[scalar-relativistic r2SCAN] an isolated pair of neutral S and Tc atoms, lowest electronic state found, spin-unrestricted: net number of unpaired spins (2 Å apart) = 5
[rev-vdW-DF2] Al(CH₃CH(CH₃)O)I2 on the Al-terminated γ-TiAl(110) surface (remark: this method missed its lab check; some starts fell apart, so it may be short-lived): adsorption energy (negative if bound) = -2.83 eV, formation energy (against Al(s), CH4(g), H2O(g), HI(g) and H2(g)) = -3.33 eV
[rev-vdW-DF2] the reaction Ru(PF3)5(g) + 10 NH3(g) → Ru(s) + 5 N2(g) + 5 PH3(g) + 15 HF(g) (remark: this method missed its lab check, putting depositions too far uphill): electronic reaction energy = 17.73 eV, reaction free energy with each gas at 1 bar (200 °C) = 5.78 eV, reaction free energy with each gas at 1 bar (300 °C) = 3.73 eV, reaction free energy with each gas at 1 bar (400 °C) = 1.67 eV
[r2SCAN with semicore states] a-InGaZnO (In:Ga:Zn = 5:1:6), O atom (bonded to 1 In and 3 Zn at 1.97 to 2.12 Å), pristine, quenched model 1 (remark: such values missed their lab check; a learned potential made the glass): quadrupole coupling C_Q of ¹⁷O = 3.21 MHz
[transition-state theory on r2SCAN+rVV10] bare Cu(111) slab, reaction Ru(EtCp)(dmpd) → C14H19Ru* + H* (by C-H scission; Ru(EtCp)(dmpd) = (2,4-dimethylpentadienyl)(ethylcyclopentadienyl)ruthenium), lateral cell area 0.88 nm², under 10 Pa of gas (remark: this method missed its lab check on sticking probabilities; assumes that the H is carried off; crowded by its periodic images): log10 of the net rate per site in s⁻¹, ignoring competing reactions (150 °C) = 1.3, log10 of the net rate per site in s⁻¹, ignoring competing reactions (250 °C) = 1.0, log10 of the net rate per site in s⁻¹, ignoring competing reactions (350 °C) = 0.7, log10 of the net rate per site in s⁻¹, ignoring competing reactions (450 °C) = 0.6
[PBEsol on HSE06 geometries] Si, pair made of C in an interstitial position and C on a lattice site, charge -1, spin 1/2, about C2v symmetry, nucleus: Si with 1 C at 1.85 Å and 3 Si at 2.34 to 2.43 Å, 2.77 Å from the atom with the most spin, mean of 2 alike (remark: the isotropic part lacks core polarization): isotropic ²⁹Si hyperfine coupling a = -114 MHz, axial ²⁹Si hyperfine coupling b (A∥ = a + 2b) = -4.39 MHz
[r2SCAN+rVV10//rev-vdW-DF2] Mo((CH3)3CN)2(CH3NCH2)(N(CH3)2) adsorbed on Mo/N-terminated β-Mo2N(001) (remark: the same calculation in rev-vdW-DF2 missed its lab check; the program warned about an electronic state): formation energy (against Mo(s), CH4(g), NH3(g) and H2(g)) = 6.15 eV
[RPBE//rev-vdW-DF2] reaction Mo(N(CH3)2)4* → Mo(N(CH3)2)3* + N(CH3)2* on Si-terminated tetragonal MoSi2(112) (remark: the path may rise further; the barrier may be too low, as DFT didn't follow the whole path; only an estimate, as no saddle converged): energy of the transition state relative to the gas-phase reactant = 0.95 eV
[ωB97M-V//r2SCAN+rVV10] HfF₄ (bulk) (space group C2/c), etch reaction HfF4(s) + HCOOH(g) → HfF3(HCOO)(g) + HF(g) (remark: only r2SCAN+rVV10 has a lab check's verdict): overall reaction energy per atom removed = 2.93 eV
[transition-state theory on optB88-vdW//r2SCAN+rVV10] methylated amorphous SiO2 (a model of SiOCH), with 2.8 Si-CH3 and 1.4 OH per nm², pinacolborane adsorbed, 1.45 nm² cell, gas at 10 Pa (remark: not checked against measurements; one patch of a glass that a learned potential made; the slab may have a lower form): log10 of the equilibrium fractional coverage by the intact molecule, ignoring reactions (250 °C) = -4.8
[r2SCAN+rVV10] TiO₂ in the rutile structure with Y on 2 of the Ti sites and Cl on 2 of the O sites in 8 formula units, lowest arrangement found, stress-free, space group Imma, the ideal rutile cell's axes a ≤ b (remark: this method missed its lab check; undoped rutile TiO2 comes out much too soft): soft-mode frequency along a = 85 cm-1, soft-mode frequency along b = 85 cm-1, soft-mode frequency along c = 210 cm-1, soft-mode share of the ionic permittivity along a = 0.11, soft-mode share of the ionic permittivity along b = 0.11, soft-mode share of the ionic permittivity along c = 0.13
[PBE0-D3(BJ) on r2SCAN+rVV10 geometries] amorphous silicon oxycarbide with 9% C and no H (modelled as Si42C10O64), reaction Si-C + H2 → Si-H + H-C of one molecule with one Si-C bond, at one 1.98 Å bond picked for a low transition state and for a low product, with the attacked Si bonded to 3 O and 1 C, and the leaving C to 4 Si at angles of 108°, 108° and 120° to the bond (remark: not checked against measurements; the glass is a bond-switching model): energy of the molecule beside the bond before it reacts (relative to the free gas and the empty glass) = -0.15 eV